Sc2Au3In (space group P-3m1), (10-10) surface, 12.3 Å film by r²SCAN -> work function φ 4.02 eV
Zr₃TiTe₈, point defect As(Te) (next to 1 Ti and 2 Zr) in a sheet, substitution level 1/24 by r²SCAN -> work function φ 5.23 eV
Au3Ag8, (100) film, about 9 Å thick ({510} on the underlying cubic axes), with Cu for the outermost Ag by r²SCAN -> work function φ 4.35 eV
Ti₅AlSb₂ (space group I4/mcm, No. 140), (101) facet, 9.2-Å-thick slab by BEEF-vdW -> work function φ 4.03 eV